DFT results

r2SCAN predicts that cubic Mo₆PtAl (space group Pm3̄, #200) (remark: doubtful) has a density of states within about 0.2 eV of the Fermi level of 0.561 states/eV per atom. r2SCAN gives tetragonal PtPd₂NiSi₂ (space group P4̄m2, #115) (under biaxial strain of -1.5% in the (100) plane) a density of states within about 0.2 eV of the Fermi level of 0.437 states/eV per atom. PBEsol gives tetragonal Ge₂SiC (space group P4̄m2, #115) (under biaxial strain of +1% in the (100) plane) a density of states within about 0.2 eV of the Fermi level of 0.082 states/eV per atom, an energy relative to the unstrained cell of 2.300 meV/atom and a mean in-plane stress, positive in tension of 2.383 GPa. r2SCAN predicts that rhombohedral HfMoCSi (space group R3m, #160) has a density of states within about 0.2 eV of the Fermi level of 0.298 states/eV per atom and a mean Fermi velocity of 3.603 10⁵ m/s. PBEsol predicts that tetragonal Ca₂CuFeO₄ (space group P4/mmm, #123) (under biaxial strain of +3.6% in the (001) plane) has a density of states within about 0.2 eV of the Fermi level of 0.405 states/eV per atom, a spin polarisation near the Fermi level of -62.82 %, a largest spin moment on one atom of 3.005 μB, an energy relative to the unstrained cell of 29.82 meV/atom and a mean in-plane stress, positive in tension of 12.25 GPa. PBEsol predicts that rhombohedral Nb₂Si₃C₅ (space group R3m, #160) (-1% uniaxial strain parallel to [0001]) has a density of states within about 0.2 eV of the Fermi level of 0.354 states/eV per atom, an energy relative to the unstrained cell of 1.200 meV/atom and a uniaxial stress, positive in tension of -3.263 GPa. r2SCAN gives HfMoN2 (space group P-6m2) (-2% biaxial strain in the (0001) plane) a density of states within about 0.2 eV of the Fermi level of 0.407 states/eV per atom, an energy relative to the unstrained cell of 12.97 meV/atom and a mean in-plane stress, positive in tension of -10.03 GPa. AM05 gives monoclinic SiC (space group Cm, #8) a density of states within about 0.2 eV of the Fermi level of 0.177 states/eV per atom. r2SCAN+rVV10 predicts that tetragonal CoNi₂Al₃ (space group P4/mmm, #123) (applied [100]–[001] shear of +2.25%) has a density of states within about 0.2 eV of the Fermi level of 0.440 states/eV per atom. PBEsol gives AlInZr2N4 (space group Cmmm) a density of states within about 0.2 eV of the Fermi level of 0.261 states/eV per atom. PBEsol predicts that rhombohedral LiOsO₃ (space group R3̄c, #167) has a density of states within about 0.2 eV of the Fermi level of 0.547 states/eV per atom. LDA gives orthorhombic TiCoNi₂Al₂ (space group Amm2, #38) (+1.6% uniaxial strain parallel to [010]) a density of states within about 0.2 eV of the Fermi level of 0.686 states/eV per atom. RPBE gives rhombohedral PtAuIn₂Ge₂ (space group R3̄m, #166) a density of states within about 0.2 eV of the Fermi level of 0.396 states/eV per atom. PBEsol gives rhombohedral PbAl (space group R3̄m, #166) (remark: doubtful: the k-mesh, or the interpolation on it, may be too coarse) a density of states within about 0.2 eV of the Fermi level of 0.460 states/eV per atom and a mean Fermi velocity of 12.80 10⁵ m/s. LDA gives ReMn2Sn (space group Fm-3m) (remark: doubtful) a density of states within about 0.2 eV of the Fermi level of 0.895 states/eV per atom and a mean Fermi velocity of 2.311 10⁵ m/s. r2SCAN gives hexagonal TiMoCo₆ (space group P6̄m2, #187) (under biaxial strain of -1.2% in the (0001) plane) a density of states within about 0.2 eV of the Fermi level of 0.765 states/eV per atom, an energy relative to the unstrained cell of 5.618 meV/atom and a mean in-plane stress, positive in tension of -7.143 GPa. SCAN gives Ta2VTiSi4 (space group Pmm2) (+6.75% shear strain between [010] and [001]) a density of states within about 0.2 eV of the Fermi level of 0.443 states/eV per atom. r2SCAN predicts that trigonal C₇Sn (space group P3m1, #156) has a density of states within about 0.2 eV of the Fermi level of 0.124 states/eV per atom. PBE gives rhombohedral AlCu (space group R3̄m, #166) (-3% biaxial (0001) strain at constant perpendicular cell length) a density of states within about 0.2 eV of the Fermi level of 0.317 states/eV per atom and a mean Fermi velocity of 8.573 10⁵ m/s. WC predicts that tetragonal LaPt₂Si₂ (space group P4/nmm, #129) has a density of states within about 0.2 eV of the Fermi level of 0.528 states/eV per atom. optB88-vdW predicts that a nanosheet of VSe₂ (uniaxial strain of -0.5% parallel to the shortest primitive vector) (remark: not the ground state; doubtful) has a density of states within about 0.2 eV of the Fermi level of 0.698 states/eV per atom, a spin polarisation near the Fermi level of -13.95 % and a largest spin moment on one atom of 0.326 μB. WC gives hexagonal TaN (space group P6₃/mmc, #194) (constrained to the MoN lattice) a density of states within about 0.2 eV of the Fermi level of 0.274 states/eV per atom. PBEsol predicts that LiMg2Pt (space group Fm-3m) (+1% biaxial strain in the (001) plane, other dimensions held) has a density of states within about 0.2 eV of the Fermi level of 0.370 states/eV per atom, a mean Fermi velocity of 8.072 10⁵ m/s, an energy relative to the unstrained cell of 1.422 meV/atom and a mean in-plane stress, positive in tension of 1.555 GPa. r2SCAN gives hexagonal GeSb2Te4 (space group R-3m) (remark: doubtful) a density of states within about 0.2 eV of the Fermi level of 0.300 states/eV per atom.